Computed values

## InAlP2 (P-4m2), Sn on P's site
HSE06 results
remark: not checked against measurements
transition level ε(1+/0) measured from the VBM: 0.48 eV
transition level ε(1+/0) measured down from the CBM: 1.79 eV
transition level ε(0/1−) measured from the VBM: 0.90 eV
transition level ε(0/1−) measured down from the CBM: 1.36 eV

## ordered Ga0.5Al0.5Sb (P-4m2, No. 115), point defect Cr_Al, an ordered alloy
DD-RSH-CAM results
remark: spin-orbit coupling matters here, and is left out; may be too deep; less sure for a partly filled d or f shell; this method missed its lab check
transition level ε(0/1−) measured from the VBM: 0.29 eV
transition level ε(0/1−) measured down from the CBM: 0.87 eV

## Si_Ge in free-standing puckered monolayer GeS
dielectric-dependent range-separated hybrid r2SCAN results
remark: the defect holds the carrier little better than the perfect sheet does; one charge is never the lowest in HSE06 (negative U); an unsure charge correction; a charge is only barely stable; such values missed their lab check
transition level ε(1−/2−) measured from the VBM: 3.09 eV
transition level ε(1−/2−) measured down from the CBM: 0.37 eV
absolute (-1/-2) transition level (vacuum level = 0): -3.06 eV

## stibnite antimony(III) sulfide, point defect P_Sb, on the 4c site with 6 S neighbours at a mean 2.84 Å
r2SCAN+rVV10 with HSE06 band edges results
remark: a lower state may be missing
transition level ε(2+/0) measured from the VBM: 0.52 eV
transition level ε(2+/0) measured down from the CBM: 1.31 eV
transition level ε(0/2−) measured from the VBM: 1.50 eV
transition level ε(0/2−) measured down from the CBM: 0.32 eV

## silicon carbodiimide nitride (Aea2, No. 41), point defect Cd_C
DD-RSH-CAM results
transition level ε(3+/2+) measured from the VBM: 1.92 eV
transition level ε(3+/2+) measured down from the CBM: 5.54 eV
transition level ε(2+/1+) measured from the VBM: 2.18 eV
transition level ε(2+/1+) measured down from the CBM: 5.28 eV
transition level ε(1+/0) measured from the VBM: 2.76 eV
transition level ε(1+/0) measured down from the CBM: 4.70 eV

## dicopper oxide (Pn-3m, No. 224), Na_Cu–Zn_Cu, in its lowest form at each charge
HSEsol results
remark: not checked against measurements
transition level ε(0/1−) measured from the VBM: 1.82 eV
pressure coefficient of the (0/-1) transition level relative to the valence band maximum: -7 meV/GPa
d(E_C − E_T)/dp, 0/-1 level: 30 meV/GPa

## wurtzite aluminum nitride (P63mc, No. 186), Zn_Al–V_Al, net spin 3 μB at charge +1 and 2 μB at charge 0
r²SCAN results
remark: the same atoms are lower as another defect; the spin is unsure; may be a broken-symmetry spin state; this method missed its lab check
transition level ε(1+/0) measured from the VBM: 0.11 eV
transition level ε(1+/0) measured down from the CBM: 4.80 eV

## Al7BN8 (Cm, No. 8), point defect Ru_i, an ordered alloy
r2SCAN with HSE06 band edges results
remark: a lower state may be missing; less sure for a partly filled d or f shell; an unsure finite-size correction; the host's gap may be too narrow
transition level ε(3+/2+) measured from the VBM: 1.09 eV
transition level ε(3+/2+) measured down from the CBM: 4.00 eV

## arsenic(III) selenide (C2/m, No. 12), point defect Ag_i
r2SCAN+rVV10 with HSE06 band edges results
remark: a lower state may be missing; less sure for a partly filled d or f shell; a charge may not be stable; this method missed its lab check
transition level ε(1−/3−) measured from the VBM: 1.06 eV
transition level ε(1−/3−) measured down from the CBM: 0.00 eV

## m-zirconium oxide, point defect Au_Zr, net spin 1 μB at charge -2 and 0 μB at charge -3, in a metastable form at charge -2
HSE06 results
remark: it has rearranged away from the named sites
transition level ε(2−/3−) measured from the VBM: 2.93 eV
transition level ε(2−/3−) measured down from the CBM: 2.36 eV

## 1T-HfS2 (monolayer, free-standing), defect: Co adatom
HSE06 results
remark: such values missed their lab check
transition level ε(2+/1+) measured from the VBM: 0.23 eV
transition level ε(2+/1+) measured down from the CBM: 1.95 eV
absolute (+2/+1) transition level (vacuum level = 0): -6.83 eV

## ordered Mg0.5Zn0.5O (Pmc21, No. 26), point defect Co_Zn, an ordered alloy
HSE06 results
remark: less sure for a partly filled d or f shell; the host's gap may be too narrow; this method missed its lab check
transition level ε(1+/0) measured from the VBM: 1.57 eV
transition level ε(1+/0) measured down from the CBM: 2.30 eV

## alpha-aluminium oxide (R-3c, No. 167), Hf_Al–Hf_Al, in its lowest form at each charge
DD-r2SCAN results
remark: the spin is unsure; its two charges lie on unlike sites or axes; not checked against measurements
transition level ε(1+/0) measured from the VBM: 7.26 eV
pressure coefficient of the (+1/0) transition level relative to the valence band maximum: 13 meV/GPa
d(E_C − E_T)/dp, +1/0 level: 37 meV/GPa

## diamond (carbon), B_C–V_C, net spin 2 μB at charge -1 and 1 μB at charge -2
HSE06 results
remark: the pair isn't bound at some charges
transition level ε(1−/2−) measured from the VBM: 4.31 eV
transition level ε(1−/2−) measured down from the CBM: 0.99 eV

## α-quartz silicon dioxide (P3221, No. 154), V_O–V_O, net spin 0 μB at charge +2 and 1 μB at charge +1
HISS results
remark: one charge is never the lowest (negative U); an unsure charge correction; this method missed its lab check
transition level ε(2+/1+) measured from the VBM: 4.29 eV
transition level ε(2+/1+) measured down from the CBM: 4.69 eV

## zinc-blende Si0.5Ge0.5, P_Si–V_Si, an ordered alloy, net spin 1 μB at charge -2 and 0 μB at charge -3
DD-r2SCAN results
remark: the same atoms are lower as another defect
transition level ε(2−/3−) measured from the VBM: 1.06 eV
transition level ε(2−/3−) measured down from the CBM: 0.04 eV

## diamond cubic silicon (Fd-3m, No. 227), S_Si–Te_Si, in its lowest form at each charge
r²SCAN results
transition level ε(2+/1+) measured from the VBM: 0.46 eV
pressure coefficient of the (+2/+1) transition level relative to the valence band maximum: -9 meV/GPa
d(E_C − E_T)/dp, +2/+1 level: -9 meV/GPa

## 3R-molybdenum(IV) sulfide, point defect Gd_Mo
DD-RSH-CAM results
remark: a charge may not be stable; this method missed its lab check; 4f levels left out
transition level ε(2−/3−) measured from the VBM: 1.14 eV
transition level ε(2−/3−) measured down from the CBM: 0.18 eV

## Ca interstitial in a-La2Si2O7, mean over cells' lowest sites
r²SCAN results
remark: not checked against measurements; a learned potential made the glass; a charge between them is left out, as it didn't stay on the guest
transition level ε(2+/0) measured from the VBM: 4.08 eV

## β-Si3N4 (P63/m), Al on Si's site next to B on Si's site, in its lowest form at each charge
HSE06 results
remark: its two charges lie on unlike sites or axes; not checked against measurements
transition level ε(0/1−) measured from the VBM: 1.04 eV
pressure coefficient of the (0/-1) transition level relative to the valence band maximum: -11 meV/GPa
d(E_C − E_T)/dp, 0/-1 level: 25 meV/GPa

## ordered AlSb0.5As0.5 (P-4m2, No. 115), point defect Hf_Al, an ordered alloy
r2SCAN+rVV10 with HSE06 band edges + a polaron self-interaction correction results
remark: spin-orbit coupling matters here, and is left out; less sure for a partly filled d or f shell; this method missed its lab check
transition level ε(1+/0) measured from the VBM: 1.13 eV
transition level ε(1+/0) measured down from the CBM: 0.20 eV

## baddeleyite-type hafnium dioxide, N_O–Sn_Hf, in its lowest form at each charge
HSE06 results
remark: its two charges lie on unlike sites or axes; not checked against measurements
transition level ε(2+/1+) measured from the VBM: 1.68 eV
pressure coefficient of the (+2/+1) transition level relative to the valence band maximum: -3 meV/GPa
d(E_C − E_T)/dp, +2/+1 level: 3 meV/GPa

## YAl3N4 (Cm, No. 8), point defect Bi_Y, an ordered alloy
G0W0 from r2SCAN + r2SCAN relaxation energies results
remark: spin-orbit coupling matters here, and is left out; the host's gap may be too narrow; not converged with the cell's size; not checked against measurements
transition level ε(2+/1+) measured from the VBM: 1.67 eV
transition level ε(1+/0) measured from the VBM: 2.32 eV

## YAG (yttrium aluminum garnet) (Ia-3d, No. 230), point defect Ag_i
G0W0 from r2SCAN + r2SCAN relaxation energies results
remark: a lower state may be missing; less sure for a partly filled d or f shell; an unsure finite-size correction; the host's gap may be too narrow; not converged with the cell's size; not checked against measurements
transition level ε(3+/2+) measured from the VBM: 1.14 eV

## cubic strontium titanium oxide (Pm-3m, No. 221), point defect Pt_Sr
HSE06 results
remark: not converged with the cell's size; spin-orbit coupling matters here, and is left out; less sure for a partly filled d or f shell; a charge may not be stable; an unsure finite-size correction; the carriers may be the host's own; the host's gap is unsure
transition level ε(6+/5+) measured from the VBM: 0.05 eV
transition level ε(6+/5+) measured down from the CBM: 3.28 eV

## tungstic oxide (P21/c, No. 14), point defect Rh_W
DD-RSH-CAM results
remark: less sure for a partly filled d or f shell
transition level ε(2+/1+) measured from the VBM: 1.19 eV
transition level ε(2+/1+) measured down from the CBM: 2.67 eV
transition level ε(1+/0) measured from the VBM: 1.62 eV
transition level ε(1+/0) measured down from the CBM: 2.24 eV
transition level ε(2−/3−) measured from the VBM: 2.55 eV
transition level ε(2−/3−) measured down from the CBM: 1.31 eV

## an adatom of N on free-standing monolayer ZrNCl (β)
r2SCAN+rVV10 with spin–orbit coupling results
remark: the same atoms are lower as another defect; such values missed their lab check
transition level ε(1+/0) measured from the VBM: -0.17 eV
transition level ε(1+/0) measured down from the CBM: 2.36 eV
absolute (+1/0) transition level (vacuum level = 0): -7.12 eV

## ordered AlSb0.125As0.875 (F-43m, No. 216), point defect Rh_Al, an ordered alloy, on the 16e site with 3 As + 1 Sb neighbours at a mean 2.49 Å
DD-RSH-CAM results
remark: less sure for a partly filled d or f shell
transition level ε(1+/0) measured from the VBM: 0.50 eV
transition level ε(1+/0) measured down from the CBM: 1.28 eV
transition level ε(0/1−) measured from the VBM: 1.13 eV
transition level ε(0/1−) measured down from the CBM: 0.65 eV

## zinc-blende GaP (F-43m), interstitial Au
HSE06 results
remark: a lower state may be missing; spin-orbit coupling matters here, and is left out; less sure for a partly filled d or f shell; this method missed its lab check
transition level ε(1+/1−) measured from the VBM: 1.55 eV
transition level ε(1+/1−) measured down from the CBM: 0.71 eV

## ordered Ga0.875Al0.125As (F-43m, No. 216), point defect W_Al, an ordered alloy
r2SCAN with HSE06 band edges results
remark: spin-orbit coupling matters here, and is left out; less sure for a partly filled d or f shell
transition level ε(1+/0) measured from the VBM: 0.95 eV
transition level ε(1+/0) measured down from the CBM: 0.54 eV
transition level ε(0/1−) measured from the VBM: 1.30 eV
transition level ε(0/1−) measured down from the CBM: 0.19 eV

## ordered GeSe0.25S0.75 (P-1, No. 2), point defect Cu_i, an ordered alloy
HSE06 results
remark: a lower state may be missing; less sure for a partly filled d or f shell; this method missed its lab check
transition level ε(1+/1−) measured from the VBM: 1.18 eV
transition level ε(1+/1−) measured down from the CBM: 0.45 eV

## wurtzite cadmium(II) sulfide (P63mc, No. 186), point defect K_i
r2SCAN+rVV10 with HSE06 band edges + a hydrogenic model with r2SCAN's band mass results
remark: a lower state may be missing
transition level ε(1+/0) measured from the VBM: 2.20 eV
transition level ε(1+/0) measured down from the CBM: 0.03 eV